First-principles data

Crystal & Case & Functional & Remark & Position of the +1/0 charge transition level relative to the valence-band maximum of 4H-SiC [eV] \\
\hline
carbon dangling bond (three silicon neighbors) with added oxygen near the interface between SiO$_2$ and the polar faces of 4H-SiC & 1.0 Å deep in 4H-SiC, interface 2, C-face (000$\bar{1}$) 4H-SiC/SiO$_2$ & TASK & one site in one model; a lower structure may be missing; the same calculation in HSE06 missed its lab check & 0.50 \\